- trigonal Sn₃Si₃C₄Ge₂ [P3m1]: r²SCAN+rVV10 D(E) averaged from about 0.4 eV below to about 0.4 eV above EF 0.264 states/eV per atom
- Ti4Mo4C5 [Cm]: DFT (PBE) D(E) averaged from about 0.4 eV below to about 0.4 eV above EF 0.526 states/eV per atom
- tetragonal MgAl [P4/mmm]: DFT (PBEsol) D(E) averaged from about 0.4 eV below to about 0.4 eV above EF 0.394 states/eV per atom, energy difference ΔE with respect to the R3̄m ordered configuration -33.01 meV atom⁻¹
- rhombohedral LiAgFeNi₃O₈ [R3m]: r2SCAN meta-GGA D(E) averaged from about 0.4 eV below to about 0.4 eV above EF 0.517 states/eV per atom, spin polarization P close to the Fermi level 28.83 %, maximum spin magnetic moment on a single atom 1.415 μB
- hexagonal MoReS₃Se [P6̄m2]: PBE+D3(BJ) D(E) averaged from about 0.4 eV below to about 0.4 eV above EF 0.386 states/eV per atom
- orthorhombic CoNi₃Ge₂Si₂ [Pmm2]: DFT (PBEsol) D(E) averaged from about 0.4 eV below to about 0.4 eV above EF 0.368 states/eV per atom
- HfZr2CN2 [C2/m], +0.5% biaxial strain in the (001) plane: DFT (PBE) D(E) averaged from about 0.4 eV below to about 0.4 eV above EF 0.275 states/eV per atom
- orthorhombic Ag₂In [Pmm2]: DFT (PBE) D(E) averaged from about 0.4 eV below to about 0.4 eV above EF 0.301 states/eV per atom
- orthorhombic ZrHf₇Si₈ [Cmmm]: DFT (PBE) D(E) averaged from about 0.4 eV below to about 0.4 eV above EF 0.474 states/eV per atom
- Au4Ag5Sn3 [P3m1]: DFT (PBEsol) D(E) averaged from about 0.4 eV below to about 0.4 eV above EF 0.248 states/eV per atom
- tetragonal Ba₄MoWCr₂O₁₂ [I4/mmm], cell parameters taken from Sr₄MoWCr₂O₁₂: DFT-LDA D(E) averaged from about 0.4 eV below to about 0.4 eV above EF 0.341 states/eV per atom, spin polarization P close to the Fermi level 30.94 %, maximum spin magnetic moment on a single atom 1.905 μB
- orthorhombic CoNi₃Si₈ [Cmmm], biaxially strained by +1% in the (001) plane: DFT (PBEsol) D(E) averaged from about 0.4 eV below to about 0.4 eV above EF 0.207 states/eV per atom, strain energy Es 2.494 meV atom⁻¹, mean in-plane normal stress in the tension-positive convention 3.102 GPa
- tetragonal Ta [P4₂/mnm]: DFT (PBE) D(E) averaged from about 0.4 eV below to about 0.4 eV above EF 0.863 states/eV per atom
- RbC8 [Fddd], -1.5% uniaxial strain along [010]: r2SCAN meta-GGA (remark: doubtful) D(E) averaged from about 0.4 eV below to about 0.4 eV above EF 0.174 states/eV per atom
- GeSiCSn [P3m1], at 16 GPa: DFT (PBE) D(E) averaged from about 0.4 eV below to about 0.4 eV above EF 0.235 states/eV per atom
- tetragonal MnNi₃Al₂ [I4/mmm], ordering with I4/mmm symmetry, 67% of pairs unlike: DFT (PBEsol) D(E) averaged from about 0.4 eV below to about 0.4 eV above EF 0.598 states/eV per atom, spin polarization P close to the Fermi level -22.41 %, maximum spin magnetic moment on a single atom 3.256 μB, energy difference ΔE with respect to the P4/mmm ordered configuration -34.72 meV atom⁻¹
- CrNbSe2O10 [P4]: DFT (PBEsol) D(E) averaged from about 0.4 eV below to about 0.4 eV above EF 0.268 states/eV per atom, spin polarization P close to the Fermi level 17.19 %, maximum spin magnetic moment on a single atom 1.719 μB
- Y-124 (Ba₂YCu₄O₈): DFT (PBE) D(E) averaged from about 0.4 eV below to about 0.4 eV above EF 0.253 states/eV per atom
- hexagonal SrScCu₁₀ [P6/mmm]: PBE+SOC D(E) averaged from about 0.4 eV below to about 0.4 eV above EF 0.503 states/eV per atom
- trigonal NbWS₄ [P3̄m1]: GFN1-xTB (tight binding) (remark: doubtful: it relaxed to a cell whose proportions differ from the given one's by over 8%) D(E) averaged from about 0.4 eV below to about 0.4 eV above EF 0.490 states/eV per atom
- FeCoB [Pbcm], -0.75% uniaxial strain along [001]: DFT (PBE) D(E) averaged from about 0.4 eV below to about 0.4 eV above EF 0.848 states/eV per atom, spin polarization P close to the Fermi level -35.71 %, maximum spin magnetic moment on a single atom 2.036 μB, strain energy Es 0.440 meV atom⁻¹, longitudinal stress in uniaxial tension (+) or compression (−) -1.938 GPa
- cubic CuInIr₄O₈ [F4̄3m], uniaxially strained by +1.2% along [110]: DFT-LDA D(E) averaged from about 0.4 eV below to about 0.4 eV above EF 0.336 states/eV per atom
- orthorhombic Co₃Ni₂Si₁₀ [Immm]: r2SCAN meta-GGA D(E) averaged from about 0.4 eV below to about 0.4 eV above EF 0.208 states/eV per atom
- monoclinic PdNi₇Ge₇Si [Pm], biaxially strained by +0.8% in the (001) plane: DFT (PBEsol) D(E) averaged from about 0.4 eV below to about 0.4 eV above EF 0.345 states/eV per atom
- W3ReS6Se2 [P3m1]: DFT (PBE) D(E) averaged from about 0.4 eV below to about 0.4 eV above EF 0.207 states/eV per atom
- orthorhombic Mg₃Mn₄O₇ [Immm], biaxially strained by -2.4% in the (100) plane: DFT (PBEsol) D(E) averaged from about 0.4 eV below to about 0.4 eV above EF 0.299 states/eV per atom, spin polarization P close to the Fermi level 9.48 %, maximum spin magnetic moment on a single atom 4.116 μB, strain energy Es 10.95 meV atom⁻¹, mean in-plane normal stress in the tension-positive convention -6.923 GPa
- TaCo3 [R-3m], at 10 GPa: DFT (PBEsol) D(E) averaged from about 0.4 eV below to about 0.4 eV above EF 1.023 states/eV per atom
- trigonal NiAgIn [P3m1]: DFT (PBE) D(E) averaged from about 0.4 eV below to about 0.4 eV above EF 0.499 states/eV per atom
- orthorhombic NbHf₃O₈ [C222]: DFT (PBE) (remark: doubtful) D(E) averaged from about 0.4 eV below to about 0.4 eV above EF 0.330 states/eV per atom
- Ni5Ge3 [C2/c], at 10 GPa: DFT (PBEsol) D(E) averaged from about 0.4 eV below to about 0.4 eV above EF 0.503 states/eV per atom
- trigonal ZrSnS₃Te [P3m1]: DFT-LDA D(E) averaged from about 0.4 eV below to about 0.4 eV above EF 0.243 states/eV per atom
- hexagonal Co₅Ni₂SiGe₃ [P6̄m2], at 12 gigapascals: WC D(E) averaged from about 0.4 eV below to about 0.4 eV above EF 0.815 states/eV per atom, spin polarization P close to the Fermi level -22.48 %, maximum spin magnetic moment on a single atom 0.754 μB